Simulation summary

| Formula | Symmetry | Case | Method | Result |
|---|---|---|---|---|
| Ta3MoSi2C2 | P3m1 | - | MACE-MPA-0 (machine-learned potential) | shear modulus (Hill average) 112.8 GPa; Young's modulus (Hill average) 289.7 GPa; elastic constant C11 349.4 GPa; elastic constant C12 139.2 GPa; elastic constant C13 178.9 GPa; elastic constant C33 328.6 GPa |
| CuAu-ordered Ga₀.₅Al₀.₅N | P-4m2, No. 115 | at 3 gigapascals | DD-r2SCANH | calculated smallest direct gap 4.918 eV |